transition-state theory on optB88-vdW//r²SCAN+rVV10 run on amorphous HfO2 film surface with an areal OH density of 6.7/nm², reaction O-H* + Hf(NMe2)4 → O-Hf(NMe2)3* + HNMe2 (Hf(NMe2)4 = tetrakis(dimethylamido)hafnium) at a full inhibitor layer of isopropanol (bound by iPrOH + OH* → C3H7O* + H2O; 5.0 per nm²), 1.19 nm² supercell, gas pressure 10 Pa (remark: not checked against measurements; from a constrained structure, not a true saddle; one patch of a glass that a learned potential made; the final products' energy is unknown; with estimated vibrations) finished: log10 of the net rate per site in s⁻¹ at 150 °C, ignoring competing reactions = -47.0, log10 of the net rate per site in s⁻¹ at 250 °C, ignoring competing reactions = -39.0, log10 of the net rate per site in s⁻¹ at 350 °C, ignoring competing reactions = -33.6